Calculated properties

formula & symmetry & theory & bulk modulus [GPa] \\
\hline
ordered CuBr$_{0.5}$Cl$_{0.5}$ & P-4m2 & r2SCAN+rVV10 & 57 \\
Ag4 Cu2 Ga3 Li3 & I4/mmm & DFT-r2SCAN & 83 \\